Calculated properties

r²SCAN run on Li2 N4 Nb1 Zr2 (space group R3̄m, No. 166) finished: ρ = 5.99 g/cm³, cohesive energy of the solid = 5.87 eV per atom, DOS at E_F = 0.222 per eV per atom
r²SCAN+rVV10 run on Cs1 Pd2 Rb1 Te4 (space group R3̄m, No. 166) finished: ρ = 6.22 g/cm³, energy above the convex hull of competing phases = 203 meV per atom, cohesive energy of the solid = 3.11 eV per atom, DOS at E_F = 0.74 per eV per atom
r²SCAN run on Hg₂MoO₄·H₂O (space group P1, No. 1) finished: ρ = 5.59 g/cm³, energy above the convex hull of competing phases = 59 meV per atom, cohesive energy of the solid = 3.76 eV per atom
r²SCAN run on Nb1 O6 Sb1 Ti1 (space group C2, No. 5) finished: ρ = 5.37 g/cm³, energy above the convex hull of competing phases = 10 meV per atom, cohesive energy of the solid = 6.04 eV per atom
r²SCAN+rVV10 run on Cd1 In2 Te3 (space group P3m1, No. 156) finished: ρ = 5.70 g/cm³, cohesive energy of the solid = 2.75 eV per atom
GGA-PBEsol run on Mg3Pd3SnSb2 (space group P3m1) finished: ρ = 6.78 g/cm³, DOS at E_F = 0.38 per eV per atom
r²SCAN run on Br1 Li1 O3 (space group P6₃, No. 173) finished: ρ = 3.48 g/cm³, energy above the convex hull of competing phases = 83 meV per atom, cohesive energy of the solid = 2.92 eV per atom; vs experimental value: Br1 Li1 O3 (phase not stated): density 3.62 g/cm³ (298 K, pycnometry)
r²SCAN run on Zr2NbAu (space group P42/mmc) finished: ρ = 9.95 g/cm³, energy above the convex hull of competing phases = 49 meV per atom, cohesive energy of the solid = 5.60 eV per atom, DOS at E_F = 0.54 per eV per atom
r²SCAN run on K1 Li1 O1 (space group Cmce, No. 64) finished: ρ = 2.36 g/cm³, cohesive energy of the solid = 3.32 eV per atom
r²SCAN run on Cs1 Ga1 O6 Se2 (space group R3̄m, No. 166) finished: ρ = 4.53 g/cm³, energy above the convex hull of competing phases = -30 meV per atom, cohesive energy of the solid = 3.97 eV per atom
optB86b-vdW run on F7 In2 Tl3 (space group P1, No. 1) finished: ρ = 6.82 g/cm³
GGA-PBEsol run on Al1 Pt1 Si1 (space group F4̄3m, No. 216) finished: ρ = 8.55 g/cm³, DOS at E_F = 0.33 per eV per atom
r²SCAN+rVV10 run on boron trisulfide (space group P2₁/c, No. 14) finished: ρ = 1.99 g/cm³, energy above the convex hull of competing phases = -14 meV per atom, cohesive energy of the solid = 4.85 eV per atom; vs experimental value: density 1.95 g/cm³ (monoclinic, directly measured density); B2S3 (phase not stated): cohesive energy 4.4 eV per atom (heats of formation)
GGA-PBEsol run on Ca2 Pd1 Pt1 (space group Fm3̄m, No. 225) finished: ρ = 7.77 g/cm³, DOS at E_F = 0.23 per eV per atom
r²SCAN+rVV10 run on dirubidium peroxide (space group Immm, No. 71) finished: ρ = 3.92 g/cm³, energy above the convex hull of competing phases = -96 meV per atom, cohesive energy of the solid = 3.02 eV per atom; vs experimental value: density 3.8 g/cm³
r²SCAN run on Ge1 N2 S1 W1 (space group P3m1, No. 156) finished: ρ = 7.58 g/cm³, energy above the convex hull of competing phases = -4 meV per atom, cohesive energy of the solid = 5.36 eV per atom
r²SCAN run on HfW3N (space group P4/nmm) finished: ρ = 17.31 g/cm³, energy above the convex hull of competing phases = 54 meV per atom, cohesive energy of the solid = 7.72 eV per atom, DOS at E_F = 0.39 per eV per atom
r²SCAN run on dihafnium silicide (space group I4/mcm, No. 140) finished: ρ = 11.50 g/cm³, DOS at E_F = 0.38 per eV per atom; vs experimental value: density 11.7 g/cm³ (C16, X-ray density)
r²SCAN+rVV10 run on Ba1 I3 Li1 (space group Cmcm, No. 63) finished: ρ = 4.86 g/cm³, energy above the convex hull of competing phases = 0 meV per atom, cohesive energy of the solid = 3.45 eV per atom
r²SCAN+rVV10 run on RbTlI2 (space group P4/mmm) finished: ρ = 5.78 g/cm³, energy above the convex hull of competing phases = 11 meV per atom, cohesive energy of the solid = 2.71 eV per atom
GGA-PBE run on LuTh2Al6 (space group P6/mmm) finished: ρ = 6.52 g/cm³, energy above the convex hull of competing phases = 60 meV per atom, cohesive energy of the solid = 4.55 eV per atom, DOS at E_F = 0.47 per eV per atom
vdW-DF-cx run on Br1 Ge1 Si1 (space group P3̄m1, No. 164) finished: ρ = 3.86 g/cm³, energy above the convex hull of competing phases = 40 meV per atom
r²SCAN+rVV10 run on Ca2 In1 Sb1 Sr2 (space group P2₁/m, No. 11) finished: ρ = 3.91 g/cm³, energy above the convex hull of competing phases = 2 meV per atom, cohesive energy of the solid = 3.08 eV per atom
r²SCAN+rVV10 run on Al1 Br1 Te1 (space group Pca2₁, No. 29) finished: ρ = 3.99 g/cm³, energy above the convex hull of competing phases = 14 meV per atom, cohesive energy of the solid = 3.43 eV per atom